First-principles data

Q: What does DFT (r2SCAN) give for Nb solute at the (11-22)[1-100] symmetrical tilt grain boundary in hcp Ru (areal solute density 1/0.95 nm⁻²) (remark: not checked against measurements; the host has moments that may be an artifact)?
A: The free-surface segregation energy from a substitutional site in bulk Ru (negative if bound) (solute at its most stable site on either fracture surface) is -0.45 eV.